DFT results

We ran GGA-PBE on PtMgSr₃O₆ (R-3c) (-0.8% [1-100] uniaxial strain) and found that its calculated E_g is 2.60 eV. We ran MS2 on CsCl-type cobalt monosilicide (Pm-3m) and found that its calculated E_g is 0.00 eV. We ran vdW-DF-cx on Rb₂PNO₆ (Pm) (in the unit cell of K₂PNO₆) and found that its calculated E_g is 3.13 eV. When PbSnSe₂ (R-3m) (-3.6% equibiaxial strain in (10-10), other strain components zero) is calculated with HSEsol, the calculated E_g is 0.00 eV.